Task: estimate the r²SCAN-D4//ωB97X-D3(BJ) result for the gas-phase dissociative electron attachment e⁻ + Rh(thd)(CO)2 → Rh(thd)(CO)⁻ + CO (thd: 2,2,6,6-tetramethyl-3,5-heptanedionato) (remark: not checked against measurements).
Answer: thermochemical threshold energy at 0 K 0.80 eV

Task: estimate the r²SCAN-D4//ωB97X-D3(BJ) result for the gas-phase dissociative ionization e⁻ + GeMe(vinyl) → Ge(vinyl)⁺ + CH3 + 2 e⁻ (remark: not checked against measurements).
Answer: thermochemical threshold energy at 0 K 9.50 eV

Q: What does CCSD(T)//ωB97X-D3(BJ) give for the gas-phase dissociative electron attachment e⁻ + PH2(NEtMe) → PH(NEtMe) + H⁻ (remark: not checked against measurements)?
A: The thermochemical threshold energy at 0 K is 2.40 eV.

Task: estimate the PBE0-D3(BJ)//ωB97X-D3(BJ) result for the gas-phase dissociative ionization e⁻ + C2H3Cl → CHCl + CH2⁺ + 2 e⁻ (parent molecule: chloroethylene) (remark: a ground state's spin is unsure).
Answer: thermochemical threshold energy at 0 K 17.56 eV

Task: estimate the r²SCAN-D4//ωB97X-D3(BJ) result for the gas-phase ion-pair formation e⁻ + Ge(O)Me → GeO⁻ + CH3⁺ + e⁻ (remark: not checked against measurements).
Answer: thermochemical threshold energy at 0 K 10.38 eV

Q: What does ωB97M-V//ωB97X-D3(BJ) give for the gas-phase DEA channel AlCl₂(OSiH₃) + e⁻ → AlCl₂ + SiH₃O⁻ (remark: not checked against measurements)?
A: The thermochemical threshold energy at 0 K is 2.54 eV.

Q: What does CCSD(T)//ωB97X-D3(BJ) give for dissociative electron ionisation of an isolated NbBr₃ molecule into NbBr₂⁺, atomic bromine and 2 outgoing electrons (remark: not checked against measurements)?
A: The thermochemical threshold energy at 0 K is 11.58 eV.

Q: What does CCSD(T)//ωB97X-D3(BJ) give for the gas-phase dissociative ionization e⁻ + SiEtCl → SiEt⁺ + Cl + 2 e⁻ (remark: not checked against measurements)?
A: The thermochemical threshold energy at 0 K is 11.33 eV.

Task: estimate the CCSD(T)//ωB97X-D3(BJ) result for dissociative electron attachment to gas-phase SbOBr₃ yielding O⁻ and SbBr₃ (remark: not checked against measurements).
Answer: thermochemical threshold energy at 0 K 1.14 eV

Task: estimate the r²SCAN-D4//ωB97X-D3(BJ) result for the gas-phase dissociative electron attachment e⁻ + SiEt(NMe2)3 → Si(NMe2)3⁻ + C2H5 (remark: not checked against measurements).
Answer: thermochemical threshold energy at 0 K 2.47 eV

Task: estimate the PBE0-D3(BJ)//ωB97X-D3(BJ) result for the gas-phase dissociative electron attachment e⁻ + POF2 → POF + F⁻ (remark: not checked against measurements).
Answer: thermochemical threshold energy at 0 K 0.10 eV

Task: estimate the ωB97M-V//ωB97X-D3(BJ) result for the gas-phase dissociative ionization e⁻ + Zr(OMe)4(OH2) → Zr(OMe)4⁺ + H2O + 2 e⁻ (remark: not checked against measurements).
Answer: thermochemical threshold energy at 0 K 9.39 eV